ordered Sn0.1875Ge0.4375Si0.375 in #8, V_Sn^{0} center (site 3 of 3), supercell size: 32 atoms / r2SCAN / mean outward shift of the defect site's first shell of neighbours: -0.754 Å / largest shift of a host atom: 2.653 Å
Zr6N5O in #12 / OFR2 / density of states within about 0.4 eV of the Fermi level: 0.358 states/eV per atom
magnesium cobalt boride MgCoB in #129, V_Mg^{0} center, supercell size: 24 atoms / HSE12s / density of states within about 0.4 eV of the Fermi level: 0.234 states/eV per atom
PtAs in P63/mmc / HSE06 (remark: doubtful: it includes the strain energy of another functional's geometry) / formation energy: -0.34 eV/atom